{"formula": "first transition state in the aqueous cleavage of the Si-C bond of Si(CH2SiH3)(OH)2-CH2SiH3 (a cluster model of SiC or SiCO) by HF2⁻", "case": "3 further explicit waters, etchant at 1 mol/L, associative path; at this point: Si-F forms", "xc": "ωB97M-V/SMD//B3LYP-D4", "Si-C Wiberg bond order (bond to the leaving group)": 0.79, "intrinsic atomic orbital charge on the central Si [e]": 1.69, "intrinsic atomic orbital charge on the leaving C [e]": -1.10, "Si-F Wiberg bond order (forming bond)": 0.17}
{"formula": "aqueous SiF3-CH2SiH3", "case": "before any attack on the bond shown by the dash", "xc": "ωB97M-V/SMD//B3LYP-D4", "Si-C Wiberg bond order (bond to the leaving group)": 0.83, "intrinsic atomic orbital charge on the central Si [e]": 2.04, "intrinsic atomic orbital charge on the leaving C [e]": -1.17, "HOMO energy [eV]": -11.621, "LUMO energy (may be a diffuse state) [eV]": 0.844}
{"formula": "first transition state in the aqueous cleavage of the Si-C bond of Si(OH)3-CH2SiH3 (a cluster model of SiC or SiCO) by HF", "case": "2 further explicit waters, etchant at 1 mol/L, dissociative path; at this point: Si-C breaks and 2 H transfers", "xc": "ωB97M-V/SMD//B3LYP-D4", "Si-C Wiberg bond order (bond to the leaving group)": 0.48, "intrinsic atomic orbital charge on the central Si [e]": 1.92, "intrinsic atomic orbital charge on the leaving C [e]": -1.10}
{"formula": "second transition state in the aqueous oxidation of the Si-C bond of Si(OSiH3)3-CH3 (a cluster model of a low-k organosilicate) by H2O2", "case": "3 further explicit waters, etchant at 1 mol/L, multistep oxidation; at this point: C-O forms, Si-C breaks and O-O breaks", "xc": "ωB97M-V/SMD//B3LYP-D4", "remark": "probably too high, as this functional overestimates saddles with a long O-O bond", "Si-C Wiberg bond order (bond to the leaving group)": 0.56, "intrinsic atomic orbital charge on the central Si [e]": 1.80, "intrinsic atomic orbital charge on the leaving C [e]": -0.79}